Simulation summary

With r2SCAN meta-GGA, we obtain for Pd2LaCaGe4 (Amm2) a reflectivity (450 nm) of 44 %, a reflectivity (550 nm) of 45 %, a reflectivity (633 nm) of 49 % and a reflectivity (650 nm) of 50 %.